Simulation summary

Compound, Case, Method, Remark, Result
a-InGaZnO4 at a low density of 4.75 g/cm³, "O atom (bonded to 2 Ga and 1 Zn; 3.26 Å from the defect) at interstitial H (charge +1; as a hydroxyl; nearest metals Zn at 2.5 Å, In at 2.6 Å, Ga at 2.6 Å, Zn at 2.6 Å and Zn at 2.8 Å)", LAK on r2SCAN geometries, such values missed their lab check; a learned potential made the glass; includes a lasting rearrangement of the glass, electric quadrupole coupling constant C_Q of the O-17 nucleus 4.75 MHz
an isolated pair of neutral F and Bi atoms, "lowest electronic state found, spin-unrestricted", scalar-relativistic Hartree-Fock, unlike r2SCAN's, net number of unpaired electrons at 0.25 Å 2; net number of unpaired electrons at 0.3 Å 2; net number of unpaired electrons at 0.35 Å 2